| Formula | Space group | Functional | Volume [A^3/atom] |
|---|---|---|---|
| LaAlSi | I4<sub>1</sub>md | MACE-MPA-0 (machine-learned potential) | 22.9 |